Simulation summary

Formula & Symmetry & Case & Method & Electron affinity (EA) [eV] \\
\hline
FeSnF$_4$ (101) & P$\bar{1}$ & outermost layer SnF, subsurface F, from the bulk band edges & r2SCAN+U & 2.4 \\